Calculated properties

- (11-20)-oriented delafossite ScAgO2 surface, 4.8 Å thick film: DFT (PBEsol) specific surface energy 1.2 J/m2
- Hf4Fe2PdPtSb4 (I-4): PET-OMat-S (machine-learned potential) volume per atom 20 Å^3/atom
- (100)-oriented Cu2InGaSe2Te2 surface (C2), 11.8 Å thick film: PBEsol+D3 electron affinity χ 3.7 eV
- LiSeAsS (Cm): MACE-MPA-0 (machine-learned potential) formation energy -0.6 eV atom⁻¹
- Ca2MgS3 (calcium magnesium sulfide) (P-3m1), Li substitutional on Mg, 1/4 substitution: N12 (remark: doubtful: the moment doesn't fit the electron count, so bands are partly filled on this k-mesh) calculated largest energy gap near the Fermi level 2.586 eV, calculated energy of the lowest unoccupied state relative to the highest occupied state 0.000 eV
- W-Ir-Al compound WIr2Al8 (Immm), (001)-oriented surface, 16.5 Å thick film: HSEsol+SOC electronic density of states near the Fermi level (within about 0.2 eV) 0.247 states/eV per atom
- Zr-Fe-Cu compound Zr3Fe2Cu (P4/mmm): DFT (PBEsol) C33 234.6 GPa, C44 43.75 GPa, Poisson's ratio from the Hill-averaged bulk and shear moduli 0.352, isotropic aggregate VP 5.340 km/s, S-wave velocity of the polycrystalline material 2.554 km/s, elastic Debye temperature θD 340.9 K
- HfP2O6Cl2 (P-3m1): SCAN+rVV10 volume per atom 15 Å^3/atom
- La-Pd-Zn compound LaPd4Zn (Cmmm), neutral La self-interstitial, 36 atoms per supercell, pure elements as reference: r2SCAN meta-GGA formation energy 1.5 eV
- La-Pd-Ni-Ga compound La2Pd3NiGa2 (P3m1), neutral Pd self-interstitial, 32 atoms per supercell, pure elements as reference: MACE-MPA-0 (machine-learned potential) (remark: doubtful: a label or description may not fit the structure that was computed) formation energy -0.5 eV
- Mg3Y2Si3N8 (Pm), neutral H interstitial, 32-atom cell: r2SCAN meta-GGA largest displacement of a host atom 0.185 Å
- RbAgGaF6 (rubidium silver gallium fluoride) (C2): r2SCAN meta-GGA electronic density of states near the Fermi level (within about 0.2 eV) 0.612 states/eV per atom